At the rev-vdW-DF2//r2SCAN+rVV10 level, Mo(CO)6 adsorbed on a full inhibitor layer of butanoic acid (bound by nPrCOOH + OH* → C4H7O2* + H2O; 4.5 per nm²), less one molecule per cell, on non-crystalline Al2O3 with 7.2 surface OH groups per square nanometer (A = 1.11 nm² per cell) (remark: not checked against measurements; one patch of a glass that a learned potential made; the reference layer relaxed to a lower form; the slab has a lower form) shows a molecular adsorption energy, E(surface + molecule) − E(surface) − E(molecule) of -0.65 eV.
At the ωB97M-V//r2SCAN+rVV10 level, (1,3-cyclohexadiene)(p-cymene)ruthenium adsorbed on a full inhibitor layer of (dimethylamino)trimethylsilane (bound by SiMe3(NMe2) + H* → SiC3H9* + C2H7N; 2.8 per nm²) on non-crystalline SiO2 with 4.1 surface OH groups per square nanometer (A = 1.45 nm² per cell) (remark: not checked against measurements; one patch of a glass that a learned potential made; the slab has a lower form) shows a molecular adsorption energy, E(surface + molecule) − E(surface) − E(molecule) of -0.87 eV.
According to optB88-vdW//r2SCAN+rVV10, MoOCl4 adsorbed on a full inhibitor layer of (dimethylamino)trimethylsilane (bound by SiMe3(NMe2) → SiC5H14N* + ½ H2; 2.0 per nm²), less one molecule per cell, on bare W(110) surface (A = 1.48 nm² per cell) (remark: not checked against measurements) has a molecular adsorption energy, E(surface + molecule) − E(surface) − E(molecule) of -5.39 eV.
At the optB88-vdW//r2SCAN+rVV10 level, MoCl5 adsorbed on a full inhibitor layer of (dimethylamino)trimethylsilane (bound by SiMe3(NMe2) → SiC5H14N* + ½ H2; 1.8 per nm²) on bare Pt(111) surface (A = 1.67 nm² per cell) (remark: not checked against measurements; its electronic state is in doubt; the inhibitors move aside, over an unknown barrier) shows a molecular adsorption energy, E(surface + molecule) − E(surface) − E(molecule) of -1.63 eV.
According to optB88-vdW//r2SCAN+rVV10, tetrakis(dimethylamido)hafnium adsorbed on a full inhibitor layer of acetic acid (bound by AcOH → C2H3O2* + ½ H2; 7.6 per nm²) on bare Ru(0001) surface (A = 1.57 nm² per cell) (remark: not checked against measurements) has a molecular adsorption energy, E(surface + molecule) − E(surface) − E(molecule) of -0.78 eV.
At the rev-vdW-DF2//r2SCAN+rVV10 level, MoO2Cl2 adsorbed on a full inhibitor layer of acetic acid (bound by AcOH + NH2* → C2H3O2* + NH3; 4.3 per nm²), less one molecule per cell, on a-Si3N4 surface bearing 4.3 NH2 groups and 4.3 NH groups per nm² (A = 1.16 nm² per cell) (remark: not checked against measurements; one patch of a glass that a learned potential made; the slab has a lower form) shows a molecular adsorption energy, E(surface + molecule) − E(surface) − E(molecule) of -1.07 eV.
At the r2SCAN+rVV10 level, MoCl5 adsorbed on a full inhibitor layer of 3-hexyne (bound by hexyne → C6H9* + ½ H2; 3.4 per nm²), less one molecule per cell, on bare Co(0001) surface (A = 1.47 nm² per cell) (remark: not checked against measurements) shows a molecular adsorption energy, E(surface + molecule) − E(surface) − E(molecule) of -3.25 eV.
According to r2SCAN+rVV10, butanal adsorbed on model native oxide of W: a-WO3, 4.1 OH nm⁻² (A = 1.46 nm² per cell) (remark: not checked against measurements; one patch of a glass that a learned potential made) has a molecular adsorption energy, E(surface + molecule) − E(surface) − E(molecule) of -1.08 eV.